Within DFT (PBE), Al₄Li₃NaO₈ (space group C2) is found to have a mean atomic volume of 11 Å³/atom.
Within PET-MAD-S 1.6 (machine-learned potential), TiHfSr₂O₆ (space group Fm3̄m) is found to have a mean atomic volume of 13 Å³/atom.